Simulation summary

Within r²SCAN+rVV10, the reaction O-H* + WCl5 → O-WCl4* + HCl on amorphous SiO2 with 4.1 OH per nm² (1.45 nm² cell) (remark: this method missed its lab check on barriers; a lower path may exist; one patch of a glass that a learned potential made; the saddle may be that of another motion; the slab has a lower form) is found to have an energy barrier with respect to the adsorbed state of 0.62 eV and an ETS relative to the separated reactants of -0.55 eV. Within optB88-vdW//r²SCAN+rVV10, the reaction N-H* + MoCp2H2 → N-MoH2(C5H5)* + CpH (MoCp2H2 = bis(cyclopentadienyl)dihydridomolybdenum) on AlN(0001) fully covered by NH2 and NH3 in a 3:1 ratio, one per top Al site (1.00 nm² cell) (remark: r2SCAN+rVV10 missed its lab check on barriers; the polar slab has an unscreened field) is found to have an energy barrier with respect to the adsorbed state of 3.07 eV and an ETS relative to the separated reactants of 2.27 eV. Within HSE06-D3(BJ)//r²SCAN+rVV10, the reaction H* + H* → H2(g) (recombinative desorption) at the two atoms of one dimer (Ge-H and Ge-H) on 2×1-reconstructed Si(001), otherwise Cl-terminated (2.36 nm² cell) (remark: r2SCAN+rVV10 missed its lab check on barriers) is found to have an activation energy barrier (Ea) of 2.29 eV and an Ea,rev (from adsorbed products) of 0.90 eV. Within rev-vdW-DF2//r²SCAN+rVV10, the reaction TiBr4 → TiBr3* + Br* (opening one of the surface's Si-Si bonds) on H-terminated Si(100)-(2×1), one H per surface dimer atom (1.18 nm² cell) (remark: r2SCAN+rVV10 missed its lab check on barriers) is found to have an energy barrier with respect to the adsorbed state of 1.30 eV and an ETS relative to the separated reactants of 0.92 eV. The reaction AsH3(g) → AsH2* + H* (dissociative adsorption) at the two atoms of one dimer (bare Ge and bare Ge) on clean Ge(001)-(2×1) under −3.0% biaxial strain (2.41 nm² cell) was studied in rev-vdW-DF2//r²SCAN+rVV10 (remark: r2SCAN+rVV10 missed its lab check on barriers), where its activation energy with respect to the adsorbed reactant equals 0.78 eV, its ETS relative to separated reactants equals 0.16 eV and its Ea,rev equals 1.51 eV. Within optB88-vdW//r²SCAN+rVV10, the reaction N-H* + hexyne → N-(hexyne·H)* (hexyne = 3-hexyne) on OH- and NH-terminated β-Si3N4(0001) (6.0 OH/nm², 6.0 NH/nm²) (1.50 nm² cell) (remark: r2SCAN+rVV10 missed its lab check on barriers; a higher saddle may lie on the way; an unconfirmed saddle; the slab has a lower form) is found to have an energy barrier with respect to the adsorbed state of 3.86 eV and an ETS relative to the separated reactants of 3.11 eV. Within rev-vdW-DF2//r²SCAN+rVV10, the reaction O-H* + Hf(NMe2)4 → O-Hf(NMe2)3* + HNMe2 (first ligand exchange) on monoclinic HfO2(001) ALD starting surface with 7.6 bridging hydroxyls (OH) per nm² (1.06 nm² cell) (remark: r2SCAN+rVV10 missed its lab check on barriers; a barrierless path may exist; a lower path may exist; crowded by its periodic images) is found to have an activation energy with respect to the adsorbed reactant of 0.02 eV, an ETS relative to separated reactants of -1.72 eV and an Ea,rev (from adsorbed products) of 0.35 eV. Within rev-vdW-DF2//r²SCAN+rVV10, the reaction MoCl5 → MoCl4* + Cl* at a full inhibitor layer of 3-hexyne (bound by hexyne → C6H9* + ½ H2; 3.0 per nm²) on pristine Pt(111) (1.67 nm² cell) (remark: not checked against measurements; a surface atom is drawn up, over an unknown barrier; an unconfirmed saddle; the adsorbed precursor is ionized, so this holds only at about one per cell) is found to have an energy barrier with respect to the adsorbed state of 2.31 eV. The reaction Mg-O + H2O → Mg-OH + H-O of one molecule with one Mg-O bond in a-MgSiO3 (at one 3.04 Å bond picked as typical, with the attacked Mg bonded to 5 O, and the leaving O to 2 Si at angles of 77° and 149° to the bond) was studied in r²SCAN+rVV10 (remark: barely checked against measurements; a learned potential made the glass; other bonds change too; probably about 0.2 eV too low, to judge by coupled cluster on molecules; the search is unsure in glasses with a metal; includes the molecule's move from another atom, where it may react more easily; the attacked bond doesn't fully break), where its activation energy relative to the molecule's lowest-energy state next to the bond equals 1.82 eV. The reaction Mo(cht)(CO)3 → Mo(cht)(CO)2* + CO (Mo(cht)(CO)3 = tricarbonyl(cycloheptatriene)molybdenum) on OH-terminated amorphous TiO2 (4.1 OH nm⁻²) (1.46 nm² cell) was studied in rev-vdW-DF2//r²SCAN+rVV10 (remark: r2SCAN+rVV10 missed its lab check on barriers; one patch of a glass that a learned potential made), where its energy barrier with respect to the adsorbed state equals 1.63 eV and its ETS relative to the separated reactants equals 0.74 eV. Within r²SCAN+rVV10, the reaction Cl* + H* → HCl(g) (recombinative desorption) at the two atoms of one dimer (Si-Cl and Si-H) on Si(001) 2×1 surface, H-terminated away from the reaction site, with one C atom in the nearest top-layer site of the same kind not bonded to the reaction site (2.36 nm² cell) (remark: this method missed its lab check on barriers; the saddle may be that of another motion) is found to have an activation energy barrier (Ea) of 2.78 eV, an Ea,rev (from adsorbed products) of 0.00 eV and an Ea,overall incl. desorption (largest energy increase from any state to a later one) of 3.03 eV.